Rh(acac)(cod) adsorbed on Rh(211) precovered with 11.2 H per nm², 1.78 nm² cell, acac: acetylacetonate, cod: 1,5-cyclooctadiene by rev-vdW-DF2 → total net Bader charge summed over the adsorbate atoms -0.36 e, Δφ on adsorption -1.31 eV, highest harmonic wavenumber of the adsorbate 3072 cm⁻¹
C$_2$H$_5$ adsorbed on Cl-precovered Mo(110) with 8.9 Cl atoms per nm², slab area 1.12 × 10⁻¹⁴ cm² per cell by rev-vdW-DF2 → total net Bader charge summed over the adsorbate atoms -0.38 e, Δφ on adsorption -0.21 eV, highest harmonic wavenumber of the adsorbate 3016 cm⁻¹
O$_3$ adsorbate on Ru(0001) predosed with 1.3 hfac per square nanometre, 1.59 nm² cell, hfac: hexafluoroacetylacetonate by rev-vdW-DF2 (remark: an adsorbed state may be short-lived; only a state on top of the layer, and a chemisorbed one may have been missed; it may split as it lands) → total net Bader charge summed over the adsorbate atoms -0.17 e, Δφ on adsorption 0.37 eV, highest harmonic wavenumber of the adsorbate 1110 cm⁻¹
Cl atom adsorbed on Ru–Si-terminated CsCl-structured RuSi(110) bearing 14.4 F/nm², slab area 0.97 × 10⁻¹⁴ cm² per cell by rev-vdW-DF2 (remark: the surface itself rearranges; the layer rearranges into a lower form than its reference; an adsorbed state may be short-lived; the layer has a lower arrangement that the search missed; the search may have missed a lower arrangement of the layer; may include a further rebuilding of the surface; the layer is metastable) → total net Bader charge summed over the adsorbate atoms -0.32 e, Δφ on adsorption -0.16 eV, highest harmonic wavenumber of the adsorbate 287 cm⁻¹